First-principles data

Within DD-r²SCANH, AuCs [P-6m2] is found to have a computed smallest direct gap of 3.589 eV.

Within HISS, O6PbSc2Sn [R3] is found to have a computed smallest direct gap of 4.180 eV.